Computed values

[r²SCAN ΔSCF on r²SCAN+rVV10 geometries] pristine GaN(10-10), O atom (bonded to O, and to Ga of the surface) of intact adsorbed O2, θ = 1.01 nm⁻² (remark: not checked against measurements): initial-state part of the O 1s shift (relative to O bonded to 2 H in gaseous H2O) = 0.24 eV
[hybrid DFT (HSE06)] beta-trisilicon tetranitride, substitutional Pd impurity at the Si site, charge -3, spin 1/2, about C1 symmetry, nucleus: N with 3 Si at 1.68 to 2.12 Å and 1 Pd at 2.06 Å, 2.06 Å from the atom with the most spin: isotropic ¹⁴N hyperfine coupling a = 0.99 MHz, axial ¹⁴N hyperfine coupling b (A∥ = a + 2b) = 2.12 MHz, quadrupole coupling eQVzz/h of ¹⁴N = 1.12 MHz, field-gradient asymmetry η = 0.52, net spin on the atom (in its Voronoi cell) = 0.029 electrons, net s spin on the atom (in its PAW sphere) = 0.001 electrons
[hybrid DFT (HSE06)] zinc-blende cadmium(II) telluride (F-43m), substitutional As impurity at the Cd site: distance from the As atom to its nearest neighbour, Te (charge +1) = 2.73 Å, displacement of the As atom from the lattice site (charge +1) = 0.09 Å, distance from the As atom to its nearest neighbour, Te (charge 0) = 2.74 Å, displacement of the As atom from the lattice site (charge 0) = 0.79 Å, distance from the As atom to its nearest neighbour, Cd (charge -1) = 2.67 Å, displacement of the As atom from the lattice site (charge -1) = 1.04 Å
[ωB97X-D3(BJ)] product complex (PC) for the ligand exchange RhCl(PF3)2(g) + Al(C2H5)3(g) → Rh(C2H5)(PF3)2(g) + Al(C2H5)2Cl(g), 2S+1 = 1: Al-Cl distance (bond that the reaction forms) = 2.13 Å, Al-Cl Mayer bond order (bond that the reaction forms) = 1.11
[DFT-LDA] α-PbO2-structured TiO2 with 2 Al_Ti and 1 Mo_Ti substitutions in 16 formula units, fully optimized lattice, most stable atomic arrangement found (remark: the same calculation in r2SCAN+rVV10 missed its lab check; these methods wrongly put other TiO2 phases below rutile; the α-PbO2-type cell's phonons weren't tested): energy relative to the rutile phase = -14.4 meV per formula unit
[HSE06 on r²SCAN geometries] a-InGaO (In:Ga = 1:5), H atom (neighbours Ga at 1.62 Å (which has 3 O), In at 2.02 Å (4 O); nearest O at 2.61 and 2.65 Å) at interstitial H (charge -1; as H on metal; nearest metals Ga at 1.6 Å, In at 2.0 Å, In at 3.3 Å, Ga at 3.4 Å and Ga at 3.5 Å) (remark: such values missed their lab check, which had only other elements; a learned potential made the glass; usually not the lowest form at this charge): quadrupole coupling C_Q of ²H = 0.073 MHz, field-gradient asymmetry η = 0.30
[r²SCAN+rVV10] initially clean Si(111)-(2×2) adatom–rest-atom surface after adsorption of 1.3 I atoms per nm², reaction I(g) → I(surface), cell area 1.53 nm² (remark: this method missed its lab check on metals; a rebuilt layer, which a real surface needn't reach): mean reaction energy (from zero up to this coverage) = -3.19 eV
[rev-vdW-DF2] single Sb adatom on bare CoSi2(111), ending in a Si-Co-Si trilayer (remark: not checked against measurements): adsorption energy from the free atom (negative if bound) = -3.863 eV
[hybrid DFT (HSE06)] interstitial O near the interface of SiO2 on Si0.5Ge0.5(001) strained to Si, 0.9 Å inside the Si0.5Ge0.5 from interface no. 2, bonded to 2 Si for the 0 charge state, to 2 Si for the -2 charge state (remark: one site in one model; one charge is only metastable; the defect moves or rebonds away from this site; its depth differs with its charge; this method missed its lab check; includes rebonding): mass-weighted displacement ΔQ between the charge states (0/-2) = 20.4 amu^½ Å
[HISS] F at an interstitial site in amorphous Ga-Zn oxide (Ga:Zn = 1:5 at. ratio), average over sites (remark: a learned potential made the glass; not checked against measurements; a lower hop is often missed; one hop doesn't show how mobile it is): lowest single-hop barrier (charge -1, F moves to another place) = 0.84 eV
[r²SCAN ΔSCF on r²SCAN+rVV10 geometries] Ge(100)-(2×1) with the dangling bond of every dimer atom saturated by one H, In atom (in C2H6In; bonded to 2 C, and to Ge of the surface) of the adsorbed product of the step Ge-H* + InMe3 → Ge-InMe2* + CH4, θ = 0.78 nm⁻² (remark: its lab check passed, but had no case like this; its calibration, in a metal, may not carry over; the product may have lower forms): core-level In 3d5/2 binding energy (from the vacuum level of the adsorbate-free surface, calibrated to one measured line) = 449.19 eV
[r²SCAN+rVV10] amorphous Ta3N5, one Ar atom, at one cell's bottleneck, centred 1.65 Å from the nearest atom of the undisturbed glass, closest contact Ar to N 2.61 Å, at the transition state (remark: a learned potential made the glass; bonds of the glass change; what the saddle joins is unconfirmed; the barrier is only a lower bound for its path; a lower path may be missing): harmonic wavenumber of the guest with the glass held still (highest mode) = 270 cm-1, harmonic wavenumber of the guest with the glass held still (2nd highest mode) = 220 cm-1